| Crystal | Case | Theory | Remark | Energy required to fully detach neutral H2O without re-optimisation of either fragment [eV] |
|---|---|---|---|---|
| fluorinated monoclinic HfO2(001), with 7.6 bridging F per nm², then modified (added HF: 5.7 per nm²) | recoil ejection of H2O from the surface, whole H2O group kicked along the outward surface normal, 1 O–Hf bond to the surface, group's O atom 0.31 Å below the topmost atom, 1.06 nm² cell, 0 K | PBEsol on r²SCAN geometries | not checked against measurements | 1.69 |